HSE06 on r2SCAN geometries predicts that an O atom (bonded to 1 Ga and 2 Zn; 3.31 Å from the defect) at interstitial H (charge -1; as a hydroxyl; nearest metals Zn at 2.6 Å, In at 2.7 Å, Ga at 2.7 Å, Zn at 2.8 Å and Ga at 2.9 Å) in a-InGaZnO₄ at a low density of 4.75 g/cm³ (remark: such values missed their lab check; a learned potential made the glass; metals trap two of the electrons, and in HSE06 such forms are almost never as stable as charge +1; includes a lasting rearrangement of the glass) has an oxygen-17 quadrupolar coupling C_Q of 4.96 MHz.